Computed values

MS-B86bl run on Na2ZnGeSeS3 [Cm] finished: reciprocal of the direction-averaged inverse hole effective mass = 1.091 m_e
r2SCAN run on Ga5P3Sb2 [R3m], +1.6% uniaxial strain along [11-20] finished: E_strain = 1.972 meV per atom, uniaxial stress σ (positive in tension) = 1.677 GPa
vdW-DF-cx run on Cu2Te2S [C2/m], +1.5% biaxial strain in the (001) plane finished: V/N = 22.6 A^3/atom
MACE-MPA-0 (machine-learned potential) run on La4Pd3O8 [I4/mmm], +1.6% biaxial strain in the (001) plane finished: lowest Γ-point phonon frequency excluding acoustic modes (imaginary reported as negative) = -49.23 cm⁻¹
r2SCAN run on AlBP2 [R3m], at 2 GPa finished: lowest Γ-point phonon frequency excluding acoustic modes (imaginary reported as negative) = 143.5 cm⁻¹, orientation-averaged phonon thermal conductivity at 300 K = 69.89 W/m-K, κL (⊥ c, 300 K) = 68.79 W/m-K, κph ∥ c at 300 K = 72.07 W/m-K, directionally averaged lattice thermal conductivity at 300 K without isotope scattering = 71.00 W/m-K
r2SCAN run on Ba2ZnIn3 [Cm] finished: ρ = 6.102 g/cm3, mean nearest-neighbour (NN) spacing = 3.124 angstrom, lattice constant a = 12.04 angstrom, b-axis lattice constant = 5.128 angstrom, cell parameter along the c axis = 8.522 angstrom, β angle of the conventional unit cell = 134.9 deg
rVV10 run on 2H-CrS2 finished: frequency of the highest optical mode at Γ in the computed cell = 487.5 cm⁻¹
AM05 run on PtPdAgSb [F-43m] finished: electronic DOS in a window of about ±0.2 eV centered on the Fermi energy = 0.398 states/eV per atom, average Fermi velocity = 7.293 10⁵ m/s
MS2 run on K2PtH4 [I4/mmm] finished: V/N = 18.2 A^3/atom
MS1 run on Ag4PbSiS6 [Cm] finished: V/N = 23.7 A^3/atom
MACE-MPA-0 (machine-learned potential) run on LaCoSi [I4_1md] (remark: without LO-TO splitting) finished: highest Γ-point phonon frequency = 295 cm⁻¹
r2SCAN run on Cs3KMoWO8 [P3m1] finished: V/N = 21.9 A^3/atom